First-principles data

| compound | symmetry | case | theory | result |
|---|---|---|---|---|
| hafnium zirconium antimonide HfZrSb | Pnma, No. 62 | - | DFT-r2SCAN | net spin moment 0.00 μ_B/atom |
| Sm2CuGe2O8 | Cm | - | DFT-r2SCAN | bulk modulus K 108 GPa |
| LaCoGe2 | Cmcm | - | DFT-r2SCAN | calculated VBM–CBM gap 0.00 eV |
| nickel manganese vanadium oxide NiMnV4O12 | P-1, No. 2 | (001)-oriented surface | r2SCAN+U | surface energy γ 0.61 J m-2 |